Simulation summary

When ICl3 (triclinic, P-1) is measured, the density is 3.2 g/cm³ (298 K). According to HSE06+D3, ICl3 (#62) has a calculated least direct gap of 2.68 eV, a density of 3.41 g/cm³ and an energy above competing phases of 50 meV/atom.

At the HSE level, Rb3TbF6 (#139) (remark: 4f levels left out) shows a calculated least direct gap of 6.85 eV.

At the r²SCAN+U level, ordered Hf0.8Ti0.2O (#157) shows a calculated least direct gap of 0.43 eV.

When SnS2 (CdI2 type (C6), P-3m1) is measured, the smallest direct gap is 2.88 eV (direct transition, optical absorption). When SnS2 (P-3m1) is measured, the density is 4.5 g/cm³ (288 to 298 K). When SnS2 (hexagonal, P-3m1) is measured, the band gap is 2.3 eV. According to HSE, SnS2 (#227) has a calculated least direct gap of 2.27 eV, a calculated band gap with spin-orbit coupling of 2.15 eV, a density of 4.29 g/cm³ and an energy above competing phases of 10 meV/atom.

At the r²SCAN level, Li2MgTa2Nb2O8 (Pm) shows a calculated least direct gap of 1.60 eV.

At the HSE level, Lu3Sc2Al3O12 garnet shows a calculated least direct gap of 6.37 eV and a calculated band gap with spin-orbit coupling of 6.35 eV.

At the HSE level, CaCl2O2 (#164) shows a calculated least direct gap of 3.52 eV.

At the HSE level, CuGaAlF7 (#74) shows a calculated least direct gap of 3.23 eV and a calculated band gap with spin-orbit coupling of 3.12 eV.

According to HSE, TiTaSbO6 (C2) has a calculated least direct gap of 3.67 eV.

At the HSE level, NaCu3S2 (#166) shows a calculated least direct gap of 2.01 eV.

At the HSE level, Ga4N3 (C2/m) shows a calculated least direct gap of 1.84 eV, a density of 6.33 g/cm³ and an energy above competing phases of 392 meV/atom.

According to HSE, CaZn3O4 (#31) has a calculated least direct gap of 3.05 eV.